DFT results

YZn13 [Fm-3c] by r2SCAN => incompressibility 96 GPa
SrBiCoRuO6 [Pc] by r2SCAN+U => electric field gradient V_zz at Ru -4.56 ×10²¹ V/m², electric field gradient asymmetry η at the ruthenium nucleus 0.09, absolute value of eQV_zz/h at the ruthenium nucleus 50.7 MHz, highest Ru NQR frequency 15.2 MHz
Sr4InP [P4/mmm] by r2SCAN => reflectance at 450 nm 33 %, reflectance at 550 nm 31 %, reflectance at 633 nm 28 %, reflectance at 650 nm 28 %
Tl3MnIn3Br8 [R-3m] by r2SCAN+U+rVV10 => m_e* (DOS) 0.29 m_e, 300 K effective density of conduction-band states N_C 3.9e+18 cm⁻³, spacing of the two lowest conduction bands in the spin channel of the CBM 0.38 eV, hole effective mass 0.65 m_e, m_h* (DOS) 1.1 m_e, N_v at 300 K 2.7e+19 cm⁻³